{"compound": "bare α-Al2O3(1-102)", "system": "etch step *Al + *OH + HF(g) → *Al-F + H2O(g) (HF turning OH into H2O; once the site has reacted with 1 HF), 1.22 nm² cell", "method": "r²SCAN+rVV10", "Al-F distance at the transition state (a bond that the reaction forms) [Å]": 1.84, "O-H distance at the transition state (a bond that the reaction forms) [Å]": 1.32, "scissile F–H bond length in the transition structure [Å]": 1.08, "O-Al distance at the transition state (a bond that the reaction breaks, shortest of 3) [Å]": 1.85, "O-Al distance at the transition state (a bond that the reaction breaks, longest of 3) [Å]": 2.68, "TS imaginary frequency (lower bound) [cm^-1]": 305}